Task: estimate the r²SCAN linear response, mean field result for PdF2 (I41/amd).
Answer: linear-response MFA antiferromagnetic transition temperature T_N 536 K